Formula, Case, Method, Remark, C_Q(⁷¹Ga) [MHz]
amorphous InGaZnO4, "Ga atom (bonded to 4 O; 2.47 Å from the defect) at an O vacancy holding two H (charge +2; as one H on metal and a hydroxyl; the missing O was bonded to 1 In, 1 Ga and 1 Zn; nearest metals Zn at 1.9 Å, Ga at 2.0 Å, In at 2.5 Å, Ga at 2.7 Å and Ga at 3.1 Å)", LAK on r²SCAN geometries, such values missed their lab check; a learned potential made the glass, -12.3